Calculated properties

| formula | symmetry | case | method | remark | result |
|---|---|---|---|---|---|
| Ga5Al3P5As3 | P1 | neutral F interstitial, 32 atoms per supercell, pure elements as reference | LDA | doubtful: it includes the strain energy of another functional's geometry | energy of formation -2.8 eV |
| WMo14Al | P4/mmm | neutral Mo vacancy (site 3 of 5), 32-atom cell | HISS | - | density of states within about 0.4 eV of the Fermi energy 0.525 states/eV per atom |
| HfVS2Se2 | - | neutral vacancy on the S sublattice (next to 1 Hf and 2 V) in a sheet, 36 atoms per supercell, pure elements as reference | HSE | doubtful: it includes the strain energy of another functional's geometry | energy of formation 0.6 eV |
| ZnSnPSb | Cc | Si substituting for P, Si doping level: 25% | r²SCAN | - | a-axis lattice constant 8.417 Å; unit-cell edge length b 8.467 Å; unit-cell parameter c 7.336 Å; mean distance between the dopant and its 4 nearest neighbours 2.492 Å; volume change per atom 0.588 % |
| Zr4PdAg | P4/mmm | (101) surface, 12.6 Å film | GGA-PBEsol | - | density of states within about 0.2 eV of the Fermi energy 0.880 states/eV per atom |
| SrCuO4 | P-1 | (0 0 1) surface plane, 18.4 Å thick film | r²SCAN | - | specific surface energy 0.7 J/m² |
| Nb5Fe | C2/m | - | GGA-PBEsol | - | mean atomic volume 16 Å³ per atom |
| Sc5MnCu4 | P4/mmm | - | GGA-PBEsol | - | magnetic moment per atom 0.1 μB per atom |
| BaZrO3 | R-3c | (11-20) surface plane, 11.8 Å thick film | HSE | - | CBM depth below vacuum 1.7 eV |
| Mn3ZnC2 | P63/mmc | - | HSE12 | - | density of states within about 0.4 eV of the Fermi energy 0.237 states/eV per atom; spin polarization ratio near the Fermi energy -1.50 %; highest spin magnetic moment among all atomic sites 3.000 μB |
| PtS2 | P63mc | sheet, 1L nanosheet | TASK | - | CBM depth below vacuum 4.3 eV |
| RhCo3Ni2Al6 | Fmmm | - | v2-sregTM | - | density of states within about 0.4 eV of the Fermi energy 0.359 states/eV per atom; spin polarization ratio near the Fermi energy 9.88 %; highest spin magnetic moment among all atomic sites 0.931 μB |
| MgZnSSe | Cm | Al substituting for Zn (site 1 of 3), 1/9 substitution | HSE | - | calculated largest E_g near the Fermi energy 3.071 eV; calculated HOMO-LUMO energy gap ΔE_HL 0.000 eV |
| L12 NbRu3 | Pm-3m | (3 1 1) surface plane, 7.0 Å thick film | PET-MAD-S 1.6 (machine-learned potential) | - | specific surface energy 2.8 J/m² |
| Pd2Ni3 | R-3m | (10-11) surface plane, 9.0 Å thick film | r²SCAN | - | mean NN distance 2.454 Å; vertical distance between the film's topmost and bottommost nuclei 7.935 Å; shortest interatomic distance d_min 2.375 Å |
| ScAgCuIn | F-43m | (1 1 0) surface plane, 6.9 Å thick film | r2SCAN+D3(BJ) | - | work function φ 4.2 eV |